DFT results

According to GGA-PBEsol, the Σ13 (431)[-111] symmetric tilt grain boundary in diamond-cubic Ge (remark: not checked against measurements) has an ideal work of separation of 1.68 J/m^2. According to HSE06 on r²SCAN geometries, B on C's site at the Si core of the Frank partial of vacancy type in SiC (P6_3mc, #186) (4H polytype, b = 1/4[0001], ξ along ⟨11-20⟩, faulted (0001) plane, lowest-energy core among those searched, 12.3 Å line length per defect) (remark: not checked against measurements) has an equilibrium charge state q at the dislocation core for EF = E_VBM + Eg/2 of -1 e, a stable q (bulk site, EF − EV = Eg/2) of -1 e, a Fermi level above the bulk VBM at which the defect at the core changes between charge states +1 and 0 of 0.85 eV, a Fermi level above the bulk VBM at which the defect at the core changes between charge states 0 and -1 of 0.94 eV, a Fermi level above the bulk VBM at which the defect in the bulk changes between charge states +1 and 0 of 0.01 eV and a Fermi level above the bulk VBM at which the defect in the bulk changes between charge states 0 and -1 of 0.59 eV. According to r²SCAN-D4//PBE0-D3(BJ), the gas-phase reaction CH3NHCH2CH2N(CH3)CH3 → CH3NHCHCH2 + HN(CH3)2 (remark: not checked against measurements) has a reaction enthalpy at 298 K of 40.5 kJ mol⁻¹. At the optB88-vdW//rev-vdW-DF2 level, the reaction Al(CH3CH(CH2)CH3)3Cl* + Ti(N(CH3)2)2Cl* → Ti(CH3CH(CH2)CH3)(N(CH3)2)2Cl* + Al(CH3CH(CH2)CH3)2Cl* on Al-terminated γ-TiAl(110) (remark: the same calculation in rev-vdW-DF2 missed its lab check; a lower minimum lies just before the saddle) shows an activation barrier with respect to the separately adsorbed reactants of 1.56 eV. According to r²SCAN, an O atom (bonded to 2 In, 1 Ga and 1 Zn; 3.70 Å from the defect) at an O vacancy (charge 0; the missing O was bonded to 2 In and 1 Ga; nearest metals In at 2.4 Å, In at 2.5 Å, Ga at 3.1 Å, Ga at 3.4 Å and In at 3.5 Å) in a-InGaZnO4 at a low density of 5.24 g/cm³ (remark: such values missed their lab check; a learned potential made the glass) has an oxygen-17 quadrupolar coupling C_Q of -4.31 MHz and an asymmetry ηQ of the quadrupole coupling tensor of 0.45. According to r²SCAN-D4//ωB97X-D3(BJ), the gas-phase DEA reaction WHF4 + e⁻ → WHF3 + F⁻ (remark: not checked against measurements) has a reaction threshold energy from thermochemistry at 0 K of 1.84 eV. At the rev-vdW-DF2//r²SCAN+rVV10 level, the reaction O-Hf(NEtMe)3* + H2O → O-Hf(NEtMe)2(OH)* + HNEtMe (co-reactant's ligand exchange; following O-H* + Hf(NEtMe)4 → O-Hf(NEtMe)3* + HNEtMe; the grafted Hf is bonded to one O and one OH of the surface) on amorphous Ta2O5 with 4.7 OH per nm² (1.27 nm² cell) (remark: r2SCAN+rVV10 missed its lab check on barriers; a barrierless path may exist; a higher saddle may lie on the way; one patch of a glass that a learned potential made) shows an energy barrier measured from the adsorbed state of 0.76 eV, an ETS relative to separated reactants of -0.06 eV, a reverse reaction barrier relative to the adsorbed product state of 0.92 eV and an effective energy barrier including the desorption step (largest climb from any state to any later state) of 0.84 eV. At the LAK on r²SCAN geometries level, the 7 In atoms in amorphous In-Ga-Zn oxide (In:Ga:Zn = 1:3:6) (defect-free, quenched sample 2) (remark: such values missed their lab check, which had only other elements; a learned potential made the glass) shows a mean absolute ¹¹⁵In NQCC (C_Q) over all In nuclei of 186 MHz, a mean indium-115 quadrupolar coupling magnitude C_Q for the 3 atoms with 5 oxygen nearest neighbours of 189 MHz and a mean indium-115 quadrupolar coupling magnitude C_Q for the 4 atoms with 6 oxygen nearest neighbours of 183 MHz. At the r²SCAN level, Cd-doped GaN (P63mc, 2.08% of Ga sites substituted, 9.2×10²⁰ cm⁻³) (periodic neutral impurities, r2SCAN lattice of the undoped host, spin-orbit coupling neglected) (remark: the same calculation in HSE06 missed its lab check; the mass is rough, as the band is strongly mixed) shows a hole optical effective mass of 2.01 m_e and an unscreened plasma energy ħω_p of 0.793 eV. At the optB86b-vdW on r²SCAN geometries level, a substitutional molybdenum impurity at the tantalum site (MoTa) in TaC (Fm-3m, #225) (chemical potentials bounded by the elemental phases or spontaneous vacancy formation, competing compounds not considered) (remark: not checked against measurements) shows a defect formation energy of dissolved Mo, Ta-rich chemical potentials, bulk Mo reference of 0.72 eV and a defect formation energy of dissolved Mo, C-rich chemical potentials, bulk Mo reference of 0.12 eV. At the transition-state theory on r²SCAN+rVV10 level, (dimethylamino)trimethylsilane adsorbed on Si0.5Ge0.5(100), with OH on each dimer's Si and H on its Ge, on alternate sides of the row (in-plane cell area 1.22 nm²) (remark: not checked against measurements; one random arrangement of the alloy) shows an Arrhenius activation energy of molecular desorption at 250 °C of 0.77 eV, a log10 of the prefactor of molecular desorption in s⁻¹ at 250 °C of 18.0, a log10(k_des/s⁻¹) for molecular desorption at 150 °C of 8.9, a log10(k_des/s⁻¹) for molecular desorption at 250 °C of 10.6, a log10(k_des/s⁻¹) for molecular desorption at 350 °C of 11.8 and a log10(k_des/s⁻¹) for molecular desorption at 450 °C of 12.6. According to optB88-vdW//r²SCAN+rVV10, the reaction Hf(NMe2)4 → C8H23HfN4* + H* (by C-H scission; Hf(NMe2)4 = tetrakis(dimethylamido)hafnium) at a full inhibitor layer of methanesulfonic acid (bound by MeSO3H → CH3SO3* + ½ H2; 6.1 per nm²), less one molecule per cell, on clean W(110) (in-plane cell area 1.48 nm²) (remark: not checked against measurements; a product has no bond to the surface, and might desorb; the inhibitors move aside, over an unknown barrier) has a reaction energy from the separated reactants to the adsorbed products of -0.42 eV. At the rev-vdW-DF2 level, IrSi(011) (axes b < a < c), Si-terminated, with an atomic I adlayer (slab cell with a surface area of 1.57 nm²) (remark: not checked against measurements; lies above a mixture of thinner and denser layers in rev-vdW-DF2) shows an E_f per adsorbate at 8.3 nm⁻² (average, referenced to I2(g)) of -1.18 eV and an E_f per adsorbate at 8.9 nm⁻² (average, referenced to I2(g)) of -1.10 eV. According to transition-state theory on r²SCAN+rVV10, the reaction Hf(NMe2)4 → C8H23HfN4* + H* (by C-H scission; Hf(NMe2)4 = tetrakis(dimethylamido)hafnium) at a full inhibitor layer of butanethiol (bound by BuSH → C4H9S* + ½ H2; 5.9 per nm²), less one molecule per cell, on bare Mo(110) (1.54 nm² cell, gas at 10 Pa) (remark: not checked against measurements; a higher saddle may lie on the way; a product has no bond to the surface, and might desorb; an unconfirmed saddle; with estimated vibrations) has a log10 of the rate constant of the reverse reaction in s⁻¹ at 250 °C of -4.5. At the HSE06 on r²SCAN geometries level, a Zn atom (bonded to 4 O; 2.15 Å from the defect) at an O vacancy holding one H (charge -1; as H on metal; the missing O was bonded to 1 Ga and 2 Zn; nearest metals Zn at 1.6 Å, Ga at 1.6 Å, Zn at 2.2 Å, Zn at 2.6 Å and In at 3.3 Å) in amorphous mixed oxide of indium, gallium and zinc in the atomic proportions 2:1:1 (remark: such values missed their lab check; a learned potential made the glass; the structure isn't a minimum in HSE06; it may ionize in a larger cell; metals trap two of the electrons, and in HSE06 such forms are almost never as stable as charge +1) shows a C_Q(⁶⁷Zn) of -29.0 MHz. According to HSE, Fe on Ga's site next to a vacancy of N in wurtzite GaN (P63mc) (charge 0, spin 2, about Cs symmetry, nucleus: N with 3 Ga at 1.91 to 1.94 Å and 1 Fe at 2.02 Å, 2.02 Å from the atom with the most spin, mean of 2 alike) has a local p-channel spin population (PAW-sphere projection) of 0.030 electrons. According to HSE, a vacancy of Hf beside a vacancy of S in free-standing monolayer 1T-HfS2 (remark: such sites, shapes and spins missed their lab check) has a total spin magnetisation (q = +2) of 0.0 μB, a total spin magnetisation (q = +1) of 1 μB, a total spin magnetisation (q = 0) of 0.0 μB, a total spin magnetisation (q = -1) of 1 μB and a total spin magnetisation (q = -2) of 0.0 μB. According to ωB97M-V/C-PCM//B3LYP-D4, the aqueous reaction H2O2 + Zr(OH)3(NHZr(OH)3) → Zr(OH)3(OOH) + Zr(OH)3(NH2) (undissociated molecules at 1 mol/L in pure water, no explicit solvent) (remark: checked against only a few measurements) has a ΔG at 25 °C of -86.3 kJ mol⁻¹. At the r²SCAN+rVV10 level, the reaction B-N + H2O → B-OH + H-N of one molecule with one B-N bond in amorphous SiBCN with 8% H (modelled as Si28B24N54C8H10) (at one 1.49 Å bond picked as typical, with the attacked B bonded to 2 N and 1 C, and the leaving N to 1 B and 2 Si at angles of 104° and 129° to the bond, with the molecule beside it, before it reacts) (remark: the glass is a bond-switching model) shows a net charge on the attacked B by Bader partitioning of 2.17 e, a q_Bader(leaving N) of -2.29 e, a Bader charge q of the O from the incoming molecule of -1.26 e and a Bader charge of the transferred hydrogen of 0.60 e. At the transition-state theory on optB88-vdW//r²SCAN+rVV10 level, the reaction pyrrole → NC4H4* + H* (by N-H scission, opening one of the surface's Si-O bonds) on methylated amorphous SiO2 with 2.8 Si-CH3/nm² and 1.4 OH/nm² (model of SiOCH) (1.45 nm² supercell, gas pressure 10 Pa) (remark: r2SCAN+rVV10 missed its lab check on sticking probabilities; one patch of a glass that a learned potential made; the product can fall back, so it assumes a further step that takes 1 s; the slab may have a lower form; with estimated vibrations) shows a log₁₀ of the net reaction rate per surface site (s⁻¹) at 150 °C, side reactions ignored of -25.1, a log₁₀ of the net reaction rate per surface site (s⁻¹) at 250 °C, side reactions ignored of -22.8, a log₁₀ of the net reaction rate per surface site (s⁻¹) at 350 °C, side reactions ignored of -21.3 and a log₁₀ of the net reaction rate per surface site (s⁻¹) at 450 °C, side reactions ignored of -20.2. According to r²SCAN, the 15 non-hydroxyl O atoms (those within 4 Å of the defect) at an O vacancy holding two H (charge +2; as one H on metal and a hydroxyl; the missing O was bonded to 4 In; nearest metals In at 1.9 Å, In at 2.2 Å, In at 2.3 Å, In at 2.3 Å and Zn at 3.5 Å) in amorphous In-Zn oxide (In:Zn = 1:1) (remark: not checked against measurements; a learned potential made the glass; without the cell's charged background, about 0.2 eV higher per unit of positive charge) has an average initial-state O 1s BE shift vs. the same atoms in the defect-free cell of 0.15 eV. According to r²SCAN, gold in an interstitial position (Au_i) in cubic Y2O3 (Ia-3, #206) (remark: the guest may have taken a host atom's site; this charge state isn't settled) has a r_min(Au–O), charge state q = -2 of 2.41 Å. According to rev-vdW-DF2, atomic Si adsorbed on Ru(0001) precovered with 11.8 F per nm² (1.02 nm² cell) has a shortest Si-Ru distance (adsorbate Si, surface Ru) of 2.43 Å. At the LAK on r²SCAN geometries level, InGaZnO4 (space group R3m) with 6.25% Ti substitution on the Zn sublattice (7.7×10²⁰ cm⁻³) (crystalline, separate Ga and Zn layers, periodic dopants (q = 0), undoped r2SCAN cell, w/o SOC) (remark: not checked against measurements) shows a height of the Fermi level above the conduction band bottom in the undoped crystal with the same free-electron density and a uniform neutralising background of 1.390 eV. According to LDA, Hf0.5Zr0.5O2, tetragonal, S.G. P42/nmc (coherent with the (011) plane of the polar phase at +1% biaxial strain, in its own most stable orientation, one SQS supercell (Hf16Zr16O64)) (remark: the same calculation in r2SCAN+rVV10 missed its lab check; linear only in small fields; functionals disagree widely) has a mean static k value at fixed strain of 96.1, a static relative permittivity perpendicular to the film plane, strain held fixed, 4-fold axis lying in the plane of 61.7, a smallest principal static relative permittivity, strain-clamped of 18.4, an intermediate principal component of the static permittivity tensor (clamped) of 61.7 and a largest principal static εr at constant strain of 208.3. At the r²SCAN level, an O atom (bonded to 4 Zn; 2.62 Å from the defect) at interstitial H (charge +1; as a hydroxyl; nearest metals Zn at 2.3 Å, Zn at 2.4 Å, Zn at 2.4 Å, Zn at 2.6 Å and Zn at 2.6 Å) in a-In-Zn-O (cation ratio In:Zn = 1:3) (remark: such values missed their lab check; a learned potential made the glass) shows an oxygen-17 quadrupolar coupling C_Q of 1.75 MHz and an asymmetry ηQ of the quadrupole coupling tensor of 0.55. According to scalar-relativistic CCSD(T), an isolated pair of neutral Mn and Lu atoms (lowest electronic state found, relative to the separate atoms) (remark: not checked against measurements) has a pair potential V(r) at r = 2.2 Å of 0.726 eV. According to LDA, NaCl-type GaN with 8.33% Mg and 8.33% Ti substitution on the cation sublattice (zero external stress, random alloy modelled by one Ga40Mg4Ti4N48 SQS) (remark: not checked against measurements) has an a lattice parameter of 4.194 Å. According to PBE0-D3(BJ)/SMD//B3LYP-D4, the aqueous SiF3-OSiH3 + H3PO4 reaction (Si–O cleavage, SiO2 cluster model) (1 M etchant, 3 more waters treated explicitly, associative channel) (remark: this method missed its lab check; the change with temperature is unreliable) has a log10 of the reaction rate per bond in 1/s from the Eyring equation at 80 °C with 1 M etchant of 3.4 and a log10 of the reaction rate per bond in 1/s from the Eyring equation at 160 °C with 1 M etchant of 3.1. According to RPBE//r²SCAN+rVV10, the reaction Cu* + Cl* + HI(g) → CuI* + HCl(g) at a top Cu atom (originally bonded to 4 Cl) on CuCl2(001) (1.67 nm² cell) (remark: not checked against measurements; a lower magnetic state may exist; its electronic state is in doubt) has a ligand uptake energy (negative = exothermic) of -0.08 eV. At the ωB97M-V//ωB97X-D3(BJ) level, Cl loss from ZrCl2(OH)⁺ to give ZrCl(OH)⁺ in the gas phase (remark: not checked against measurements) shows a dissociation energy at 0 K of 4.62 eV. According to PBE0-D3(BJ)//ωB97X-D3(BJ), the gas-phase ligand exchange TiBr4 + Al(CH3)3 → Ti(CH3)Br3 + Al(CH3)2Br (remark: not checked against measurements) has an enthalpy of reaction at 298 K of -12.7 kJ mol⁻¹.